Ti$_2$VO$_6$ (P4$_2$/mnm)
functional: HSE06 hybrid DFT
calculated highest occupied to lowest unoccupied eigenvalue gap: 2.231 eV
maximum site-projected spin moment: 0.844 μB

Sc$_2$InAl$_2$N$_5$ (Imm2), V$_\text{Al}^{0}$ (site 2 of 2), 50-atom supercell
functional: LC-ωPBE
calculated highest occupied to lowest unoccupied eigenvalue gap: 4.277 eV
M$_{tot}$ per cell: 3 μB
maximum site-projected spin moment: 0.657 μB

In$_8$P$_5$As$_3$ (P3m1), In$_\text{P}^{0}$ (site 1 of 5), 48-atom supercell
functional: r2SCAN meta-GGA
remark: doubtful: the moment doesn't fit the electron count, so bands are partly filled on this k-mesh
calculated highest occupied to lowest unoccupied eigenvalue gap: 0.000 eV

orthorhombic SiS$_2$, Pb$_\text{Si}$, with 10% lead
functional: mBJ
calculated highest occupied to lowest unoccupied eigenvalue gap: 2.004 eV